Calculated properties

Calculations on the etch step (*Si)SiBr3 + *Si-Br → *Si-*Si + SiBr4(g), where the two that stay were already bonded before the step (SiBr4 leaving, with a neighbour's Br; once the site has reacted with 2 HBr) on Si(100) 2×1 with both atoms of every dimer bearing one Br (surface unit cell of 1.18 nm²) with transition-state theory on HSE06-D3(BJ)//r2SCAN+rVV10 (remark: r2SCAN+rVV10 missed its lab check on barriers; includes the strain of a crowded layer) yield a log10 of the rate constant for crossing the barrier (in s⁻¹) at 25 °C of -1.1, a log10 of the rate constant for crossing the barrier (in s⁻¹) at 250 °C of 5.3 and a log10 of the rate constant for crossing the barrier (in s⁻¹) at 600 °C of 8.8.
Calculations on the etch step (*O)SiF3 + HF(g) + H2O(g) → *OH + H2O(g) + SiF4(g) (HF breaking the last Si-O back bond, with H2O as the proton's relay; once the site has reacted with 2 HF) on amorphous SiO₂ with an OH coverage of 4.1 nm⁻² (initial Si site coordination: 3 F at 1.57/1.57/1.57 Å + 1 O at 1.59 Å, A_cell = 1.45 nm²) with transition-state theory on rev-vdW-DF2//r2SCAN+rVV10 (remark: r2SCAN+rVV10 missed its lab check on barriers; one patch of a glass that a learned potential made; one site of one small amorphous model; the products lie above the transition state; the surface is metastable, as it has a lower form) yield a log10 of the unimolecular rate constant in s⁻¹ at 25 °C, adsorbed state to transition state of 2.5, a log10 of the unimolecular rate constant in s⁻¹ at 250 °C, adsorbed state to transition state of 7.0 and a log10 of the unimolecular rate constant in s⁻¹ at 600 °C, adsorbed state to transition state of 9.4.